Simulation summary

Cs2HgZn2H6 (P-1) / r2SCAN with spin–orbit coupling / r2SCAN-calculated gap including spin-orbit effects: 2.85 eV
Y5NiSb2 (Pnma) / r2SCAN+rVV10 / average volume of yttrium atoms by Bader partitioning: 19.2 Å^3 / average volume of nickel atoms by Bader partitioning: 33.4 Å^3 / average volume of antimony atoms by Bader partitioning: 40.9 Å^3
TaCuAu4 (P4/mmm) / DFT-r2SCAN / incompressibility: 167 GPa
Ca3CdS4 (P4/mmm) / DFT-r2SCAN / Ca–S nearest-neighbor distance: 2.76 Å / Cd–S nearest-neighbor distance: 2.76 Å